Calculated properties

DFT-HSE06 predicts that the (100) face of Rh2Pd (I4/mmm) (film thickness 5.4 Å) has a calculated band gap of 0.00 eV.
DFT-HSE06 gives the (010) face of InTiF5 (Imm2) (film thickness 4.5 Å) a calculated band gap of 3.52 eV.
DFT-HSE06 predicts that the (110) face of Mg5Hf3 (P4/mmm) (film thickness 4.4 Å) has a calculated band gap of 0.00 eV.
HSE12 gives the (010) face of CaNbBi2O8 (Cmmm) (film thickness 10.7 Å) a calculated band gap of 0.00 eV.
HSE06+D3 predicts that HfP2O6ClF (P3m1) has a calculated band gap of 6.77 eV.
DFT-HSE06 gives the (11-20) face of Rh2CoAl (P3m1) (film thickness 6.7 Å) a calculated band gap of 0.00 eV.
DFT-r2SCAN gives the (100) surface of YbRu2Ge2 (I4/mmm) (6.3 Å film) a calculated band gap of 0.00 eV.
v2-sregTM gives WMo3Se8 (Cm) a calculated band gap of 0.91 eV.
DFT-HSE06 gives the (100) face of Mg3ZnIn (C2/m) (film thickness 10.0 Å) a calculated band gap of 0.00 eV.
DFT-PBEsol gives Tl2MnBr6 (Fm-3m) a calculated band gap of 0.35 eV.
DFT-PBEsol predicts that Ag2Cu (P4/nmm) has a calculated band gap of 0.00 eV.
r2SCAN+SOC predicts that the (11-20) face of Hf4InC2Sb (P-6m2) (film thickness 5.0 Å) has a calculated band gap of 0.00 eV.
HISS predicts that Cs2CaI4 (I4/mmm) has a calculated band gap of 5.12 eV.
DFT-HSE06 gives TlI3 (Pnma) a calculated band gap of 2.60 eV.
DFT-HSE06 gives the (100) face of CaFe2SiP (I4mm) (film thickness 7.7 Å) a calculated band gap of 0.00 eV.
HISS predicts that the (010) face of IrP2 (P21/c) (film thickness 11.6 Å) has a calculated band gap of 0.66 eV. Measurements on bulk IrP2 (P21/c) find an optical gap of 1.1 eV (300 K, direct).
DFT-r2SCAN gives tetragonal Rh2CoSb a calculated band gap of 0.00 eV.
optB88-vdW gives the (111) face of L12 TaRh3 (film thickness 8.9 Å) a calculated band gap of 0.00 eV.
DFT-HSE06 predicts that the (101) face of Ca4InSb (P4/mmm) (film thickness 4.3 Å) has a calculated band gap of 0.39 eV.
DFT-PBEsol gives the (100) face of Nb3Al8 (C2/m) (film thickness 9.2 Å) a calculated band gap of 0.00 eV.
vdW-DF3-opt2 predicts that rock-salt ZnO (Fm-3m) has a calculated band gap of 0.81 eV. In experiments on ZnO (phase not stated), the band gap is 3.37 eV (intrinsic ZnO).
DFT-HSE06 gives the (100) face of NiAg2Cu4 (I4mm) (film thickness 5.5 Å) a calculated band gap of 0.00 eV.
DFT-HSE06 gives the (11-20) face of ZrNiSi (P63mc) (film thickness 8.0 Å) a calculated band gap of 0.00 eV.
HISS predicts that IrRhZn4Si2 (P-6m2) has a calculated band gap of 0.00 eV.